Calculations on Sr<sub>2</sub>ZnO<sub>3</sub> in Immm, no. 71 with HSE06 hybrid DFT yield a cell volume per atom of 15 A^3/atom.

Calculations on Sr<sub>2</sub>CuS<sub>3</sub> in Immm, no. 71 with DFT (PBEsol) yield a lowest optical-branch frequency at the BZ center (negative for an imaginary mode) of 76.54 cm-1.

With HSE06 hybrid DFT, we obtain for TlIn<sub>3</sub>Br<sub>4</sub> in Cmmm, no. 65 a calculated E<sub>g</sub>^dir of 1.830 eV.

With DFT (PBEsol), we obtain for YCdSi in P-62m, no. 189 (on the lattice of YAgSi) a basal-plane ρ<sub>e</sub>-ph at 300 K of 79.16 μΩ-cm, a phonon-limited electrical resistivity ρ<sub>c</sub> at 300 K of 60.50 μΩ-cm, a total EPC strength λ of 0.768 and an electronic mean free path ℓ at 300 K of 2.772 nm.

With r²SCAN+D3(BJ), we obtain for BSF in P3m1, no. 156 a cell volume per atom of 13 A^3/atom.

Calculations on Fe<sub>3</sub>Ir<sub>4</sub>Ga in P4/mmm, no. 123 with HSE06 hybrid DFT yield a DOS within ~0.2 eV of E<sub>F</sub> of 0.232 states/eV per atom, a DOS spin polarization near E<sub>F</sub> of -47.44 % and a maximum local spin moment of 3.705 Bohr magnetons.

With HSE06 hybrid DFT, we obtain for Ir<sub>4</sub>Cu<sub>3</sub> in R3, no. 146 (at 5 GPa) a lowest optical-branch frequency at the BZ center (negative for an imaginary mode) of 106.7 cm-1.

With rVV10, we obtain for W<sub>2</sub>Sn<sub>2</sub>SSe<sub>7</sub> in P3m1, no. 156 a DOS within ~0.4 eV of E<sub>F</sub> of 0.279 states/eV per atom.